Computed values

r2SCAN+rVV10 run on NdBiAl2O6 (R3) (remark: 4f moments left out) finished: magnetic moment per atom = 0.00 μB per atom
DFT-r2SCAN run on tetragonal Mn2B(1 1 0) slab finished: surface energy per unit area = 2.71 J/m2